DFT results

Task: estimate the r²SCAN result for ordered Sn0.5Ge0.5Te (space group P4/mmm, tetragonal).
Answer: C44 22.63 GPa, polycrystalline Poisson's ratio ν (Hill average) 0.202, longitudinal acoustic velocity (polycrystalline average) 3.875 km/s, transverse sound velocity v_t of the polycrystalline aggregate 2.369 km/s and Debye temperature from elastic constants 252.0 K

Task: estimate the r²SCAN result for La2RhCuB2N2 (space group P-4m2, tetragonal).
Answer: atomic volume 13.8 Å3/atom

Q: What does PET-OMAD-S (machine-learned potential) give for post-perovskite MgGeO3 (space group Cmcm) (-0.5% biaxial strain in the (001) plane)?
A: The strain energy is 0.598 meV atom⁻¹ and the mean in-plane stress σ_∥ (positive = tensile) is -2.103 GPa.

Task: estimate the SevenNet-l3i5 (machine-learned potential) result for La3Cu4Si4 (space group I-43m, cubic).
Answer: ΔH_f -0.49 eV/atom

Q: What does PBEsol+SOC give for ScNbMnFe (space group P42/mmc) (+4.5% biaxial strain in the (001) plane)?
A: The magnetic moment per atom is 0.16 μB/atom.

Q: What does PBEsol+DMFT give for Al2VCr2N5 (space group R3m, rhombohedral) (fixed Hf2VCr2N5 cell)?
A: The largest screened d-shell local moment in the paramagnetic phase is 2.950 μ_B and the maximum equal-time d-shell moment is 3.144 μ_B.

As measured, AgCN (R3m) has a = 6.005, c = 5.257 Å (trigonal) and a density of 3950 kg/m³ (298 K).
Q: What does HSE06+D3 give for AgCN (space group R3m, rhombohedral)?
A: The lattice parameter a is 6.319 Å, the lattice parameter c is 5.237 Å, the mass per unit volume is 3.683 g/cc, the average nearest-neighbor distance is 1.447 Å, the minimum first-shell coordination distance d_min of C is 1.159 Å and the longest C bond length in the first coordination shell is 1.159 Å.

Task: estimate the r²SCAN result for Mn3Fe2Ni2 (space group R3m, rhombohedral).
Answer: density of electronic states g(E) within roughly 0.2 eV on either side of the Fermi level 1.490 states/eV per atom